Computed values

| Formula | Space group | Case | Method | Remark | Result |
|---|---|---|---|---|---|
| pyrite-type AuSb2 | - | neutral antimony-on-gold antisite defect, 24-atom cell | PBE | - | mean outward NN displacement Δr around the defect 0.167 Å; maximum atomic displacement in the host lattice 0.167 Å |
| Sn3S2Se4 | Cm | sheet, 1 layer | r²SCAN | doubtful | CBM depth below vacuum 5.16 eV |
| Zn6CdO7 | C2/m, #12 | neutral zinc vacancy defect (site 2 of 3), 42-atom cell | PBE | - | mean outward NN displacement Δr around the defect 0.180 Å; maximum atomic displacement in the host lattice 0.244 Å |
| In4SeS3 | Pm, #6 | - | PBE0 | doubtful: it includes the strain energy of another functional's geometry | excess enthalpy over a mechanical mixture of Pnnm InS and Pnnm InSe 3.847 meV/atom |
| Au2RbCsSe2 | Amm2, #38 | - | PBE | without LO-TO splitting | highest optical phonon frequency at Γ 221 cm^-1 |
| HfTi2NbN4 | P-1 | neutral Hf-on-Ti antisite, 32-atom cell, from the pure elements | r²SCAN | doubtful | E_form 0.02 eV |
| Zr3C2N | P6322 | - | MACE-MPA-0 (machine-learned potential) | - | V/N 12.7 A^3/atom |
| ZnSiAsBi | R3m, #160 | arsenic-site phosphorus, 1 in 7 | PBE | - | average DOS within approximately ±0.4 eV of the Fermi level 0.075 states/eV per atom |
| Cr2In | I4/mmm | (110) surface, 8.5 Å film | r²SCAN | - | specific surface energy 1.44 J m⁻² |
| SrAl4 | - | (100) film, about 9 Å thick | RPBE | doubtful | average DOS within approximately ±0.2 eV of the Fermi level 0.407 states/eV per atom |
| wurtzite InSb(11-20) slab | P63mc, #186 | 6.9 Å film | PET-OMAD-S (machine-learned potential) | - | specific surface energy 0.39 J m⁻² |
| Cu3Co | Pm-3m, #221 | - | EAM (force field) | - | V/N 11.6 A^3/atom |